Formula, Symmetry, Theory, Average DOS within approximately ±0.4 eV of the Fermi level [states/eV per atom]
Sc2TaNbSe8, "C2, #5", r2SCAN, 0.079